monoclinic Y2CoTiO6 in P2_1/c by r2SCAN+U => mean phonon frequency (Y) 177 cm-1, mean phonon frequency (Co) 215 cm-1, mean phonon frequency (Ti) 323 cm-1, mean phonon frequency (O) 417 cm-1
rhombohedral Ba7Al(BO3)6 in R-3 by r2SCAN => mean phonon frequency (Ba) 93 cm-1, mean phonon frequency (Al) 343 cm-1, mean phonon frequency (B) 855 cm-1, mean phonon frequency (O) 436 cm-1